At the LAK on r2SCAN geometries level, a Zn atom (bonded to 4 O; 3.46 Å from the defect) at an O vacancy (charge +2; the missing O was bonded to 2 In and 2 Zn; nearest metals Zn at 2.2 Å, In at 2.4 Å, In at 2.4 Å, Ga at 3.0 Å and Zn at 3.5 Å) in InGaZnO4 (amorphous) (remark: such values missed their lab check; a learned potential made the glass; includes a lasting rearrangement of the glass) shows a ⁶⁷Zn C_Q of 33.5 MHz.
At the LAK on r2SCAN geometries level, a Zn atom (bonded to 6 O at 2.02 to 2.33 Å) in amorphous mixed oxide of indium, gallium and zinc in the atomic proportions 1:3:2 (defect-free, quenched sample 2) (remark: such values missed their lab check; a learned potential made the glass) shows a ⁶⁷Zn C_Q of 11.4 MHz.
At the LAK on r2SCAN geometries level, a Zn atom (bonded to 4 O; 3.03 Å from the defect) at an O vacancy holding one H (charge +1; as H on metal; the missing O was bonded to 2 In and 2 Zn; nearest metals Zn at 1.8 Å, Zn at 2.3 Å, In at 2.5 Å, In at 2.6 Å and Zn at 2.8 Å) in amorphous InZnO_x (In/Zn = 1/3) (remark: such values missed their lab check; a learned potential made the glass) shows a ⁶⁷Zn C_Q of 21.4 MHz.
At the LAK on r2SCAN geometries level, a Zn atom (bonded to 4 O; 3.61 Å from the defect) at an O vacancy (charge +2; the missing O was bonded to 4 Zn; nearest metals Zn at 1.7 Å, Zn at 2.1 Å, Zn at 2.9 Å, Zn at 2.9 Å and Zn at 3.0 Å) in amorphous InZnO_x (In/Zn = 1/5) (remark: such values missed their lab check; a learned potential made the glass; the sign means little, as η is near 1) shows a ⁶⁷Zn C_Q of 24.5 MHz.